* Pd6GeBi2 (space group Immm): DFT (r2SCAN) colour CIELAB (L*) 80, colour CIELAB (a*) 1, colour CIELAB (b*) 5, colour CIELAB (C*) 5
* YZr4Ru5 (space group P4/mmm, #123): DFT (r2SCAN) colour CIELAB (L*) 75, colour CIELAB (a*) 4, colour CIELAB (b*) 2, colour CIELAB (C*) 5
* HfNiP (space group P-6m2, #187): DFT (r2SCAN) colour CIELAB (L*) 69, colour CIELAB (a*) 3, colour CIELAB (b*) -4, colour CIELAB (C*) 4
* CaRhPdIn (space group F-43m, #216): DFT (r2SCAN) colour CIELAB (L*) 79, colour CIELAB (a*) -2, colour CIELAB (b*) 2, colour CIELAB (C*) 2
* Sr2GaGe (space group Amm2, #38): DFT (r2SCAN) colour CIELAB (L*) 72, colour CIELAB (a*) 4, colour CIELAB (b*) -2, colour CIELAB (C*) 4
* Sr3Cu6Ga5 (space group Immm, #71): DFT (r2SCAN) colour CIELAB (L*) 82, colour CIELAB (a*) -1, colour CIELAB (b*) 9, colour CIELAB (C*) 9
* Mg2RuAl (space group P4mm): DFT (r2SCAN) colour CIELAB (L*) 77, colour CIELAB (a*) 3, colour CIELAB (b*) 3, colour CIELAB (C*) 4
* Er5Ni3Al3Ge4 (space group Pmmn, #59): DFT (r2SCAN) colour CIELAB (L*) 76, colour CIELAB (a*) 3, colour CIELAB (b*) 2, colour CIELAB (C*) 3
* ScHf3Pd4 (space group Pm): DFT (r2SCAN) colour CIELAB (L*) 76, colour CIELAB (a*) -1, colour CIELAB (b*) 7, colour CIELAB (C*) 8
* La2Ga3Ge2 (space group C2/m, #12): DFT (r2SCAN) colour CIELAB (L*) 78, colour CIELAB (a*) -1, colour CIELAB (b*) 0.00, colour CIELAB (C*) 1
* Nb2VAlB8 (space group P6/mmm, #191): DFT (r2SCAN) colour CIELAB (L*) 77, colour CIELAB (a*) -1, colour CIELAB (b*) 4, colour CIELAB (C*) 4
* La6Si2PBr3 (space group C2/m, #12): r2SCAN+rVV10 colour CIELAB (L*) 57, colour CIELAB (a*) 2, colour CIELAB (b*) -8, colour CIELAB (C*) 8
* Zr2Te (space group C2/m, #12): DFT (r2SCAN) colour CIELAB (L*) 78, colour CIELAB (a*) -2, colour CIELAB (b*) 1, colour CIELAB (C*) 2
* SrAg5In7 (space group Imm2): DFT (r2SCAN) colour CIELAB (L*) 89, colour CIELAB (a*) 0.00, colour CIELAB (b*) 1, colour CIELAB (C*) 1
* HfZrRuRh (space group F-43m, #216): DFT (r2SCAN) colour CIELAB (L*) 71, colour CIELAB (a*) 4, colour CIELAB (b*) 3, colour CIELAB (C*) 5
* LaSc2Pd2 (space group I4/mmm, #139): DFT (r2SCAN) colour CIELAB (L*) 78, colour CIELAB (a*) 0.00, colour CIELAB (b*) 14, colour CIELAB (C*) 14